* Ag₂TeS₃ in Cmc2₁: r²SCAN+rVV10 shifted to the HSE06 gap index of refraction for a-polarized light (589 nm) 3.13, refractive index n along [010] at λ = 589 nm 2.76, real part of the refractive index for E ∥ c at 589 nm 2.95
* ZnHf(SO₄)₃ in R3c: r2SCAN cohesive energy with SOC 4.86 eV atom⁻¹
* NaIn₂PaSe₄ in P2/m: r²SCAN+rVV10 electron effective mass for density of states calculations 5.9 m0, 300 K effective density of conduction-band states NC 3.6e+20 cm^-3, energy distance from the lowest conduction band to the next 0.08 eV, hole eff. mass 0.78 m0, density of states effective mass of holes 1.2 m0, valence band effective density of states Nv at 300 K 3.4e+19 cm^-3
* Mg in P6₃/mmc: r2SCAN volume per atom 22.7 A^3/atom
* Sr₃Co₂O₅Cl₂ in Imm2: r²SCAN+U shifted to the HSE06 gap index of refraction for a-polarized light (589 nm) 2.26, refractive index n along [010] at λ = 589 nm 2.10, real part of the refractive index for E ∥ c at 589 nm 2.40
* Pd4Pt4In in I4/mmm: r2SCAN average QTAIM charge of Pd -0.04 e, average QTAIM charge of Pt -0.22 e, average QTAIM charge of In 1.01 e
* V5B2P in I4/mcm: r2SCAN bare Drude plasma energy 2.86 eV, unscreened plasma energy (minimum over polarisation directions) 2.78 eV, lowest plasmon frequency 22.59 eV, solar absorptance of an opaque sample 42 %, luminous transmittance T_lum for a 10 nm thin film 20 %, hyperbolic bandwidth 0.00 eV
* paracelsian-type SrGa₂Si₂O₈: HSE06 calculated VBM–CBM gap 5.97 eV
* TlIBr in I4/mmm: r²SCAN+rVV10 EFG Vzz (Br) 10.9 ×10²¹ V/m², (Vxx − Vyy)/Vzz at the Br site 0.00, magnitude of the Br quadrupole coupling constant 81.2 MHz, highest pure quadrupole resonance frequency of bromine 40.6 MHz
* Ca3Cr2Si3O12 in Ia-3d: r²SCAN+U mean Cr spin moment together with the spin it induces in its surroundings 3 μ_B
* ScPd₄Ga in C2/m: r2SCAN shear modulus 40.3 GPa, Young's modulus 111 GPa, Poisson's ratio σ 0.38, ρ_calc 9.65 g/cm³, bulk modulus B 151 GPa, elastic anisotropy (universal index) 2.2
* Ca₂LaScSe₄ in P2/m: r²SCAN+rVV10 shear modulus 40.1 GPa, Young's modulus 100 GPa, Poisson's ratio σ 0.25, ρ_calc 4.84 g/cm³, bulk modulus B 65.8 GPa, elastic anisotropy (universal index) 1.2